amorphous Ga2O3, O atom (neighbours Ga at 1.81 Å (which has 4 O), Ga at 1.82 Å (4 O), Ga at 1.92 Å (3 O); 3.01 Å from the defect) at an O vacancy (charge 0; the missing O was bonded to 3 Ga; nearest metals Ga at 1.6 Å, Ga at 1.6 Å, Ga at 2.7 Å, Ga at 3.1 Å and Ga at 3.6 Å) by HSE06 ΔSCF on r²SCAN geometries (remark: not checked against measurements; a learned potential made the glass) -> O 1s chemical shift in binding energy, referenced to the average of all O sites in the defect-free film 0.00 eV
amorphous In₂O₃, O atom (neighbours In at 2.12 Å (which has 6 O), In at 2.15 Å (6 O), In at 2.21 Å (6 O)), melt-quench model no. 5, without defects by LAK ΔSCF on r²SCAN geometries (remark: not checked against measurements; a learned potential made the glass) -> O 1s chemical shift in binding energy, referenced to the average of all O sites in the defect-free film -0.03 eV
amorphous In-Ga-Zn-O (In:Ga:Zn = 1:3:6), O atom (neighbours Zn at 2.04 Å (which has 5 O), Zn at 2.07 Å (4 O), In at 2.08 Å (5 O), Zn at 2.15 Å (4 O); 2.41 Å from the defect) at an O vacancy (charge +2; the missing O was bonded to 1 In and 3 Zn; nearest metals Zn at 2.2 Å, Zn at 2.2 Å, Zn at 2.3 Å, In at 2.4 Å and Zn at 3.0 Å) by r²SCAN ΔSCF (remark: not checked against measurements; a learned potential made the glass; includes a lasting rearrangement of the glass; without the cell's charged background, about 0.2 eV higher per unit of positive charge) -> O 1s chemical shift in binding energy, referenced to the average of all O sites in the defect-free film 0.02 eV
amorphous HfO₂ capacitor with Ti₃AlC(001) electrodes, O atom (bonded to 3 Hf at 2.03 to 2.29 Å; 3.3 Å from the defect's centre; 4.4 Å into the amorphous HfO2 from the electrode's outer plane) at interstitial O (1.8 Å into the amorphous HfO2 from the electrode's outer plane) in a stack by LAK ΔSCF on r²SCAN geometries (remark: atoms' shifts narrowly missed their lab check; one small model of the interface; the stack's own moments are left out) -> ΔBE (O 1s, same atom, with defect minus without) 0.37 eV